DFT results

monoclinic Sc₂S₂O₆ClF (Pm, no. 6) by HSEsol → calculated minimum direct band gap 5.474 eV
trigonal ordered Ba₀.₅Ca₀.₅LiP (P3̄m1, no. 164) by M05 → calculated minimum direct band gap 2.648 eV